We ran hybrid DFT (HSE06) on Mg replacing Al next to B replacing Al (Mg_Al–B_Al) in aluminum nitride (AlN) (charge +1, spin 1, about Cs symmetry, nucleus: N with 3 Al at 1.89 to 1.92 Å, with the most spin) and found that its ¹⁴N Fermi contact hyperfine constant is 12.6 MHz, its ¹⁴N dipolar HFCC A_dip (A∥ = A_iso + 2A_dip) is 18.5 MHz, its ¹⁴N quadrupole coupling constant e²qQ/h is 5.71 MHz, its η is 0.06, its ∫(ρ↑ − ρ↓) dV over the atom's Voronoi cell is 0.818 electrons and its N_s↑ − N_s↓ in the atom's PAW sphere is 0.019 electrons.
We ran r2SCAN on HSE06 geometries on a vacant Ga site next to Zn replacing Ga (Vac_Ga–Zn_Ga) in gallium nitride (GaN) (charge -1, spin 3/2, about C1 symmetry, nucleus: N with 3 Ga at 1.93 Å, 3.54 Å from the atom with the most spin) (remark: in a test radical the isotropic part was over 25% off the all-electron value) and found that its ¹⁴N Fermi contact hyperfine constant is 18.8 MHz and its ¹⁴N dipolar HFCC A_dip (A∥ = A_iso + 2A_dip) is 11.5 MHz.